Pt adatom on Rh(111)
functional: DFT (PBEsol)
d_min(adatom–Rh) at the lowest-energy adsorption site: 2.53 Å
perpendicular height over the clean surface's highest atom, in the most favorable site: 2.01 Å
q_Bader at the most stable adsorption site: -0.21 e
magnitude of the adatom's Hirshfeld magnetic moment (spin only) at the lowest-energy site: 0.00 μB
ΔE(hcp − fcc): 0.056 eV